| Formula | Space group | Method | Result | expt. |
|---|---|---|---|---|
| rhombohedral barium cerate | - | r²SCANh | formation energy -3.4 eV per atom | BaCeO3 (perovskite, Pnma): formation enthalpy -1688.6 kJ/mol (powder, 298 K, solution calorimetry) |
| 2H-niobium disulfide | P6$_{3}$/mmc, hexagonal | r²SCAN+rVV10 | largest atomic moment 0.42 μB; magnetisation 0.00 T; lead of parallel spins over the best other order -5 meV per magnetic atom | - |